DFT results

Q: What does MACE-MPA-0 (machine-learned potential) give for LaNa₂Se₄Y in #10?
A: The enthalpy of formation is -1.7 eV per atom.

Task: estimate the r2SCAN result for AuMgSb in #216.
Answer: Voigt–Reuss–Hill shear modulus 28.73 GPa, Hill-averaged Young's modulus 76.96 GPa, elastic stiffness coefficient c11 105.3 GPa, elastic stiffness coefficient c12 67.19 GPa, elastic stiffness coefficient c44 37.82 GPa and Γ-point frequency of the computational cell's topmost phonon branch 216.9 cm⁻¹

Q: What does HSE06+D3 give for Al₂I₆Sn in #146?
A: The theoretical band gap is 2.8 eV.

Task: estimate the r2SCAN+D3(BJ) result for BeS in #129.
Answer: ρ 2.163 g/cc, ⟨dNN⟩ 2.115 Å, a-axis length 3.475 Å, lattice parameter c 5.225 Å and avg. NN distance at the S site (4 neighbors) 2.115 Å
Experimentally, BeS (cubic, F-43m) has a density of 2.36 g/cm³ (298 K).

Task: estimate the r2SCAN result for wurtzite BeO in #186 (ε_biax = -1% in the (101̄0) plane).
Answer: theoretical band gap 8.7 eV
In experiments on unstrained BeO (P63mc), the band gap is 10.6 eV.

Q: What does GFN1-xTB (tight binding) give for Ga6PAs4Sb in Pmm2 (remark: without LO-TO splitting)?
A: The maximum zone-center phonon frequency (no LO-TO splitting) is 307 cm⁻¹.

Task: estimate the PET-OMat-S (machine-learned potential) result for BaNaSb in #129 (remark: without LO-TO splitting).
Answer: maximum zone-center phonon frequency (no LO-TO splitting) 174 cm⁻¹

Task: estimate the PBEsol result for Al7P6Sb in R3m.
Answer: density of electronic states g(E) within roughly 0.4 eV on either side of the Fermi level 0.060 states/eV per atom